Na2NiZnO4 in P2/m was studied in HSE06, where its lowest Γ-point phonon frequency excluding acoustic modes (imaginary reported as negative) equals 127.2 1/cm.

SnSi7 in I-42m was studied in PBEsol, where its average volume per atom equals 21.5 Å^3/atom.

Within HSE06+D3(BJ), P2S in P21/m, No. 11 is found to have a theoretical smallest direct gap of 1.056 eV.

Within LDA, Pt2Ge2TeS in P21, No. 4 is found to have an average volume per atom of 18.4 Å^3/atom.